Compound  Space group  System  Functional  Remark  Initial-state chemical shift of the nitrogen 1s binding energy for one atom 0.9 Å from the centre of the defect, referenced to the perfect lattice [eV]  Initial-state chemical shift of the nitrogen 1s binding energy for one atom 1.8 Å from the centre of the defect, referenced to the perfect lattice [eV]  Initial-state N 1s BE shift vs. the perfect crystal (avg. of 2 atoms, 2.5 Å from defect center) [eV]  Initial-state chemical shift of the silicon 2p binding energy for one atom 2.6 Å from the centre of the defect, referenced to the perfect lattice [eV]  Initial-state N 1s BE shift vs. the perfect crystal (avg. of 2 atoms, 2.6 Å from defect center) [eV]  Initial-state Si 2p BE shift vs. the perfect crystal (avg. of 2 atoms, 3.0 Å from defect center) [eV]
β-Si3N4  P63/m, #176  (C_{Si} + Ge_{Si}) complex, in the q = 0 charge state  r²SCAN  such values missed their lab check  0.89  0.79  0.07  0.08  0.70  0.14